First-principles data

formula, symmetry, theory, result
Ca2Pd5Ga5, No. 47, r2SCAN meta-GGA, PDOS(E_F) of calcium 3d orbitals per eV per atom of Ca 0.28; PDOS(E_F) of palladium 4d orbitals per eV per atom of Pd 0.23; PDOS(E_F) of gallium 4s orbitals per eV per atom of Ga 0.040; PDOS(E_F) of gallium 4p orbitals per eV per atom of Ga 0.43
La6Ru2IrAu, R3, r2SCAN meta-GGA, real part of the relative permittivity at 633 nm 1.9; imaginary part of the dielectric function at 633 nm 20